{"compound": "CoMn4Ta5", "space_group": "P4/mmm", "method": "r²SCAN", "ΔEf [eV/atom]": -0.14}
{"compound": "CaI4Sn", "space_group": "P2/m", "method": "r²SCAN+rVV10", "calculated lowest direct bandgap including spin-orbit interaction [eV]": 2.58}
{"compound": "BF4Hg", "space_group": "C2/m", "method": "r²SCAN+rVV10", "energy above the ground-state hull [meV per atom]": 0.0, "atomization energy per atom [eV/atom]": 4.32, "mass density [g/cm3]": 5.82, "heat of formation with spin-orbit effects included [eV/atom]": -2.545}
{"compound": "ordered Cu2In0.5Al0.5", "space_group": "F-43m", "method": "r²SCAN", "DOS at EF [per eV per atom]": 0.22}
{"compound": "BaV2O6", "space_group": "C2/m", "method": "r²SCAN", "ΔEf [eV/atom]": -2.76, "measured": "BaV2O6 (C222): formation enthalpy -2282 kJ/mol (298 K)"}
{"compound": "Sr2NiTeO6", "space_group": "I4/m", "method": "r²SCAN+U", "basal-plane hole effective mass [m_0]": 1.5, "hole mass parallel to the c-axis [m_0]": 4.2}
{"compound": "MnPt2Si", "space_group": "Cmcm", "method": "r²SCAN", "R at λ = 450 nm [%]": 48, "R at λ = 550 nm [%]": 47, "R at λ = 633 nm [%]": 49, "R at λ = 650 nm [%]": 48}
{"compound": "MgO10P2V2", "space_group": "P2_1/c", "method": "r²SCAN+U", "magnesium electric field gradient (Vzz) [×10²¹ V/m²]": -0.95, "EFG asymmetry parameter η at the Mg site": 0.43, "Mg quadrupolar coupling magnitude [MHz]": 4.60, "highest NQR transition frequency for Mg [MHz]": 1.33, "vanadium electric field gradient (Vzz) [×10²¹ V/m²]": 6.96, "EFG asymmetry parameter η at the V site": 0.26}